## HfPSe (space group No. 62)
r²SCAN results
formation energy: -0.89 eV per atom

## Al3IrHf2 (space group No. 166)
r²SCAN results
formation energy: -0.78 eV per atom